First-principles data

Formula	Space group	Functional	Remark	Formation enthalpy [eV atom⁻¹]
InGaBAlAs4	Pm	PET-OMAD-S (machine-learned potential)	-	-0.07
Hf2SSe2Te	P3m1	vdW-DF3-opt2	-	-1.32
Cd2In3GaO8	R-3m	vdW-DF-cx	doubtful: it includes the strain energy of another functional's geometry	-1.62
Sr2PdH4	I4/mmm	HSE	doubtful: it includes the strain energy of another functional's geometry	-0.62
TaRu2Si	P4/mmm	GGA-PBEsol	-	-0.55
Sc2Te2S	R-3m	vdW-DF-C09	-	-1.58
Zn2Hg2Se3Te	P3m1	GGA-PBEsol	-	-0.36
WTiC2	P31m	r2SCAN+SOC	-	-0.05